an O vacancy with added F near the interface of amorphous HfO2 on amorphous InGaZnO4, 6.3 Å into the amorphous InGaZnO4 from interface 1 by HISS (remark: one site in one model; a nearby site is lower; a lower state of another sort isn't counted; a lower structure may be missing; not checked against measurements) → E_b(F) at E_F = E_V of a-InGaZnO₄ (vs. free F atom, E_b > 0 means bound) 2.28 eV, energy gain on capture of a free F atom (positive if bound), Fermi level at the centre of the a-InGaZnO₄ gap 4.06 eV
Ta [Im-3m], Cu on Ta's site by r2SCAN meta-GGA → q_Bader(Cu) -0.79 e, atomic magnetic moment of copper 0.0 μB, relaxation volume -5.6 Å³, closest Cu-Ta contact 2.85 angstrom